DFT results

## β-Si3N4 [P63/m], interstitial Ir, net spin 2 μB at charge +1 and 1 μB at charge 0
r²SCAN results
remark: this method missed its lab check
transition level above valence band (+1/0): 2.46 eV
transition level below conduction band (+1/0): 2.53 eV